{"formula": "Ag2PdSn", "sg": "P4/mmm", "xc": "rSCAN", "remark": "doubtful: it includes the strain energy of another functional's geometry", "energy of mixing ΔE_mix (reference states: Pd3Sn and Ag3Sn, both in space group Pm-3m) [meV atom⁻¹]": -6.124}